Calculated properties

We ran r2SCAN on the C_Si substitutional defect at the (131) twin boundary in C54-type TiSi2 (substituting for Si 0.4 Å from the boundary plane, one solute atom per 0.73 nm², with a the shortest axis and c the longest) (remark: not checked against measurements; the solute relaxes over 1 Å off that site) and found that its impurity segregation energy with respect to a substitutional lattice site in bulk TiSi2 (negative if bound) is -1.28 eV.
We ran r2SCAN on S substituting for Ti at the coincidence interface of C54 TiSi2(001) with Si-terminated 3C-SiC(111) (substituting for Ti 0.8 Å from the interface plane, one solute atom per 0.59 nm², matched at 3:7 surface cells, rotated by 10.7°, SiC strained by 1.6% and 1%, with a the shortest axis and c the longest) (remark: not checked against measurements; an idealized interface, with no sites tried inside the SiC; the solute relaxes over 1 Å off that site) and found that its impurity segregation energy with respect to a substitutional lattice site in bulk TiSi2 (negative if bound) is -2.26 eV.